DFT results

According to DFT (r2SCAN), La8PtSn2 (C2/m) has a mean Bader charge (La) of 0.77 e, a mean Bader charge (Pt) of -2.38 e and a mean Bader charge (Sn) of -1.91 e.
According to r²SCAN+rVV10, MgBeTe2 (P-4m2) has a field gradient Vzz (Mg) of -0.88 ×10²¹ V/m², a field gradient's asymmetry (Mg) of 0.00, a quadrupole coupling size (Mg) of 4.25 MHz, a highest NQR line (Mg) of 1.27 MHz, a field gradient Vzz (Be) of 0.084 ×10²¹ V/m² and a field gradient's asymmetry (Be) of 0.00.
According to DFT (r2SCAN), PtCu5Zn6 (Immm) has a states at Fermi level with spin-orbit coupling of 0.26 per eV per atom and a cohesive energy with spin-orbit coupling of 2.98 eV/atom.
According to r²SCAN+rVV10, BaSnSiSe4 (P21/m) has an energy above hull of 28 meV/atom, a cohesive energy of 4.12 eV/atom, a density of 4.98 g/cm³ and a formation energy with spin-orbit coupling of -1.070 eV/atom.
At the hybrid DFT (HSE06) level, K3Cm(PO4)2 (P21/m) shows a calculated band gap of 6.7 eV.
According to DFT (r2SCAN), W2Mn21C6 (Fm-3m) has a site moments (W) of -0.37 μB.
At the DFT (r2SCAN) level, Nb6GaGe (Pm-3) shows a nearest neighbours (Nb–Nb) of 2.54 Å, a nearest neighbours (Nb–Ge) of 2.87 Å and a nearest neighbours (Nb–Ga) of 2.89 Å.
At the DFT (r2SCAN) level, HfZr12In3 (P4/mmm) (remark: metallic, and in good metals electrons carry most of the heat) shows a bulk over shear modulus of 1.99, a longitudinal sound speed of 4.69 km/s, a transverse sound speed of 2.57 km/s, a mean sound speed of 2.87 km/s, a Debye temperature of 302 K and a minimum lattice thermal conductivity of 0.68 W/(m K).
According to DFT (r2SCAN), Sc3NiPt2 (P-3m1) has an elastic constant (C11) of 203 GPa, an elastic constant (C12) of 111 GPa, an elastic constant (C13) of 103 GPa, an elastic constant (C33) of 205 GPa, an elastic constant (C44) of 40.6 GPa and an elastic constant (C14) of -9.8 GPa.
At the DFT (r2SCAN) level, ordered HfGe0.5Si0.5 (Amm2) shows a states at Fermi level with spin-orbit coupling of 0.19 per eV per atom.
At the DFT (r2SCAN) level, BaYPt2 (P4/mmm) shows a field gradient Vzz (Ba) of -11.6 ×10²¹ V/m², a field gradient's asymmetry (Ba) of 0.00, a quadrupole coupling size (Ba) of 66.0 MHz, a highest NQR line (Ba) of 33.0 MHz, a field gradient Vzz (Y) of 5.96 ×10²¹ V/m² and a field gradient's asymmetry (Y) of 0.00.
According to r²SCAN+rVV10, C10H10OS (P-1) has a quadrupole coupling size (S) of 47.6 MHz and a highest NQR line (S) of 25.0 MHz.